First-principles data

We ran GGA-PBEsol on the (11-20) surface of MgZn3SSe3 (space group P3m1) (9.9 Å film) and found that its ionization energy is 5.9 eV.

We ran HSE on a (001) slab of KNaZnSe₂ (with a thickness of about 8 Å, orientation given in the ordered crystal's own axes) and found that its ionization energy is 5.2 eV.

When the tetragonal Ag₂InBS₄ (100) surface (space group I-4, #82) (13.9-Å-thick slab) is calculated with HSE, the ionization energy is 5.8 eV.

When an atomically thin sheet of ScBi₂SbSe₆ is calculated with DFT-LDA (remark: doubtful), the ionization energy is 6.0 eV.

We ran HISS+SOC on the monoclinic Ba₃Si₂As₄ (001) surface (space group C2/c, #15) (6.5-Å-thick slab) and found that its ionization energy is 4.1 eV.

We ran r²SCAN on the cubic NaCaCoH₆ (110) surface (space group F-43m, #216) (7.3-Å-thick slab) and found that its ionization energy is 4.9 eV.

When the trigonal Pb₃Sn₃S₂Se₄ (10-10) surface (space group P-3m1, #164) (10.9-Å-thick slab) is calculated with DFT-LDA, the ionization energy is 4.9 eV.

When the orthorhombic CuAsTe₃ (100) surface (space group Cmc2₁, #36) (8.5-Å-thick slab) is calculated with DFT-LDA, the ionization energy is 4.7 eV.

When Cl_I in a sheet of ZrS₂I₂ (on 1 of 12 sublattice sites) is calculated with GGA-PBEsol, the ionization energy is 6.1 eV.

We ran HSEsol on an atomically thin sheet of 12H polytype of CdI₂ (space group P-3m1, #164) (3-layer) and found that its ionization energy is 7.0 eV.

When a (110) slab of ordered Mg₀.₅Zn₀.₅Te (ca. 11 Å thick, outermost tellurium exchanged for selenium) is calculated with GAM, the ionization energy is 5.2 eV.

When the rhombohedral Pb₂Cd₂SnSe₅ (11-20) surface (space group R-3m, #166) (4.2-Å-thick slab) is calculated with TASK, the ionization energy is 5.1 eV.